Q: What does r2SCAN+SOC give for a neutral C interstitial in tetragonal Sc5SbTe4 in #87 (30-atom supercell, referenced to the pure elements) (remark: doubtful: it includes the strain energy of another functional's geometry)?
A: The formation energy is 1.58 eV.

Q: What does r2SCAN+rVV10 give for monoclinic Sc3Te2Se2 in #12?
A: The atomic volume is 25.0 Å3/atom.

Q: What does r²SCAN give for a (11-20) slab of rhombohedral TiCoAl2 in #160 (7.1 Å slab)?
A: The DOS within ~0.2 eV of E_F is 0.800 states/eV per atom.

Q: What does r2SCAN+SOC give for Rh incorporated on the Cu sublattice (site 2 of 2) in enargite-type Cu3SbS4 (1 in every 12 substituted) (remark: doubtful: the average over energy may be far from the value at the Fermi level itself, and can even change the other way)?
A: The DOS within ~0.4 eV of E_F is 0.362 states/eV per atom.

Q: What does PET-OMat-S (machine-learned potential) give for trigonal PtCu2 in #164?
A: The formation energy per atom is -0.10 eV/atom.

Q: What does r²SCAN give for a neutral vacancy on the Zn sublattice (5-fold site) in tetragonal Ca2Zn3GaGe4 in #115 (30-atom supercell, referenced to the pure elements)?
A: The formation energy is 0.43 eV.

Q: What does vdW-DF3-opt2 give for the (100) surface of Pd2Au6Al in C2/m (21.1 Å film)?
A: The DOS within ~0.2 eV of E_F is 0.322 states/eV per atom.

Q: What does MACE-MPA-0 (machine-learned potential) give for orthorhombic Ni2VP3 in #26?
A: The atomic volume is 12.0 Å3/atom.